{"formula": "PtSn2S4Se2", "sg": "Cm", "case": "sheet, 2 layers", "xc": "HSE06+D3", "calculated direct band gap [eV]": 2.079}